Computed values

According to r2SCAN+rVV10 and r2SCAN, MgGa<sub>2</sub>Te<sub>2</sub>Se<sub>2</sub> [P1] has a dimensionless Fröhlich coupling strength for electrons of 0.421, an electron polaron binding energy of 12 meV, an e⁻ polaron eff. mass of 0.22 m0, a Fröhlich electron-phonon coupling parameter for holes of 0.895, a binding energy of the hole polaron of 26 meV and a polaronic hole mass of 0.82 m0.
According to r2SCAN+rVV10, BiAlSeCl<sub>4</sub> [I-4] (300 K) has a lattice contribution to the thermal conductivity of 0.30 W/m-K, an isotopically pure lattice thermal conductivity of 0.30 W/m-K, a κ<sub>L</sub> at 100 nm grain size of 0.28 W/m-K, a phonon thermal diffusivity of 0.23 mm²/s, a C<sub>V</sub> of 1.34 MJ/(m³ K) and a C<sub>v</sub>-weighted anharmonic phonon linewidth as % of frequency of 7.2.